First-principles data

PBE+D3 predicts that Al3NPAs (No. 156) (ε_[0001] = +1.5%, uniaxial) has a volume per atom of 17.8 A^3/atom.

PBEsol predicts that TiTaAl6 (Cmmm) has a volume per atom of 15.6 A^3/atom.

Stillinger-Weber (force field) gives Zn2SSe (No. 160) a volume per atom of 21.4 A^3/atom.

PBE gives Si3Ge2Sn (No. 156) (under biaxial strain of +2.4% in the (10-10) plane) a volume per atom of 25.2 A^3/atom.